DFT results

Task: estimate the r²SCAN+U with independent particles and r²SCAN+U's gap result for LaVO3 in Pnma (gap: own, wavelength: 589, thickness: 500).
Answer: optical absorption coefficient α at 589 nm 0.74 per μm, maximum theoretical power conversion efficiency (PCE) of a solar absorber layer 500 nm thick 25.5 % and ion-clamped dielectric constant within the independent-particle approximation (IPA) 6.45